Simulation summary

Within r2SCAN-D4//ωB97X-D3(BJ), the gas-phase dissociative ionization e⁻ + AlMe(NEt2) → AlMe⁺ + NEt2 + 2 e⁻ (remark: not checked against measurements) is found to have a thermochemical threshold at 0 K of 9.99 eV.
the gas-phase ion-pair formation e⁻ + Si(NMe2)2(OiPr) → Si(NMe2)2⁺ + OiPr⁻ + e⁻ was studied in B2GP-PLYP-D3(BJ)//ωB97X-D3(BJ) (remark: not checked against measurements), where its thermochemical threshold at 0 K equals 8.64 eV.
the gas-phase reaction of V(NH2) with a free electron to produce V and the NH2⁻ anion was studied in ωB97M-V//ωB97X-D3(BJ) (remark: not checked against measurements; a ground state's spin is unsure), where its thermochemical threshold at 0 K equals 2.66 eV.
Within ωB97M-V//ωB97X-D3(BJ), Cl-atom loss on electron ionization of gaseous InHCl (products: InH⁺ + Cl + 2 e⁻) (remark: not checked against measurements) is found to have a thermochemical threshold at 0 K of 10.74 eV.
Within ωB97M-V//ωB97X-D3(BJ), the gas-phase dissociative ionization e⁻ + SnMe(OH)3 → Sn(OH)3 + CH3⁺ + 2 e⁻ (remark: not checked against measurements) is found to have a thermochemical threshold at 0 K of 12.68 eV.
the gas-phase electron-impact dissociative ionization NiBr + e⁻ → Br⁺ + Ni + 2e⁻ was studied in r2SCAN-D4//ωB97X-D3(BJ) (remark: not checked against measurements; includes a large, rough spin-orbit shift; an electronic state is unsure), where its thermochemical threshold at 0 K equals 15.15 eV.
the gas-phase DEA reaction Sn(GeH3)Cl3 + e⁻ → Sn(GeH3)Cl2 + Cl⁻ was studied in ωB97M-V//ωB97X-D3(BJ) (remark: not checked against measurements), where its thermochemical threshold at 0 K equals 0.10 eV.
Within PBE0-D3(BJ)//ωB97X-D3(BJ), the gas-phase ion-pair formation e⁻ + GeMe(OH)3 → GeMe(OH)2⁺ + OH⁻ + e⁻ (remark: not checked against measurements) is found to have a thermochemical threshold at 0 K of 9.76 eV.
Within PBE0-D3(BJ)//ωB97X-D3(BJ), the gas-phase electron-impact dissociative ionization e + SO(OH)2 → SO(OH)⁺ + OH + 2e (parent molecule: sulfurous acid) (remark: not checked against measurements) is found to have a thermochemical threshold at 0 K of 11.96 eV.
Within PBE0-D3(BJ)//ωB97X-D3(BJ), the electron-impact fragmentation of Co(SiCl3)(CO)3 gas into the positive ion Co(CO)3⁺ and the negative ion SiCl3⁻ (remark: not checked against measurements) is found to have a thermochemical threshold at 0 K of 6.55 eV.
Within PBE0-D3(BJ)//ωB97X-D3(BJ), the gas-phase ion-pair formation e⁻ + PMe2(NHtBu) → PMe2⁻ + NHtBu⁺ (rearranged) + e⁻ (remark: not checked against measurements) is found to have a thermochemical threshold at 0 K of 7.56 eV.
Within PBE0-D3(BJ)//ωB97X-D3(BJ), the gas-phase dissociative electron attachment e⁻ + VO(OH)3 → V(OH)3⁻ + O (remark: not checked against measurements) is found to have a thermochemical threshold at 0 K of 4.94 eV.
the ionizing collision of an electron with a free ZrF4(CO) molecule producing ZrF3(CO) + F⁺ + 2e was studied in B2GP-PLYP-D3(BJ)//ωB97X-D3(BJ) (remark: not checked against measurements), where its thermochemical threshold at 0 K equals 23.86 eV.
the electron-impact fragmentation of WF4 gas into the cation WF3⁺ and the atomic anion F⁻ was studied in B2GP-PLYP-D3(BJ)//ωB97X-D3(BJ) (remark: not checked against measurements; a ground state's spin is unsure), where its thermochemical threshold at 0 K equals 10.55 eV.
the gas-phase dissociative electron attachment e⁻ + CuCp(PH3) → CuCp⁻ + PH3 was studied in r2SCAN-D4//ωB97X-D3(BJ) (remark: not checked against measurements; a structure keeps a stray imaginary mode), where its thermochemical threshold at 0 K equals 1.11 eV.
the ionizing collision of an electron with a free CHF2CHF molecule producing C2HF3 + H⁺ + 2e (parent molecule: 1,2,2-trifluoroethyl radical) was studied in CCSD(T)//ωB97X-D3(BJ) (remark: not checked against measurements), where its thermochemical threshold at 0 K equals 15.43 eV.
Within ωB97M-V//ωB97X-D3(BJ), the gas-phase dissociative electron attachment e⁻ + SiMe3(OEt) → SiMe3⁻ + OEt (remark: not checked against measurements; a structure keeps a stray imaginary mode) is found to have a thermochemical threshold at 0 K of 4.13 eV.
Within PBE0-D3(BJ)//ωB97X-D3(BJ), electron-impact polar dissociation of Fe(NO) gas to NO⁻ + Fe⁺ (remark: not checked against measurements; a ground state's spin is unsure) is found to have a thermochemical threshold at 0 K of 8.82 eV.
F-atom loss on electron ionization of gaseous ZrF3(NH2) (products: ZrF2(NH2)⁺ + F + 2 e⁻) was studied in PBE0-D3(BJ)//ωB97X-D3(BJ) (remark: not checked against measurements), where its thermochemical threshold at 0 K equals 13.58 eV.
Within ωB97M-V//ωB97X-D3(BJ), the gas-phase dissociative ionization e⁻ + Ta(NtBu)H3 → TaH3 + NtBu⁺ (rearranged) + 2 e⁻ (remark: not checked against measurements; unsure, as CCSD(T) disagrees) is found to have a thermochemical threshold at 0 K of 12.51 eV.
Within CCSD(T)//ωB97X-D3(BJ), the gas-phase dissociative electron attachment e⁻ + NbCl2 → NbCl + Cl⁻ (remark: not checked against measurements) is found to have a thermochemical threshold at 0 K of 1.60 eV.
the gas-phase dissociative ionization e⁻ + AlCl2(NMe3) → AlCl2⁺ + NMe3 + 2 e⁻ was studied in PBE0-D3(BJ)//ωB97X-D3(BJ) (remark: not checked against measurements), where its thermochemical threshold at 0 K equals 9.35 eV.
the gas-phase ion-pair formation e⁻ + MoO2Cl2(NMe3) → MoOCl2(NMe3)⁺ + O⁻ + e⁻ was studied in r2SCAN-D4//ωB97X-D3(BJ) (remark: not checked against measurements), where its thermochemical threshold at 0 K equals 11.27 eV.
the gas-phase DEA reaction CH2F + e⁻ → CH2⁻ + F was studied in B2GP-PLYP-D3(BJ)//ωB97X-D3(BJ) (remark: not checked against measurements), where its thermochemical threshold at 0 K equals 4.53 eV.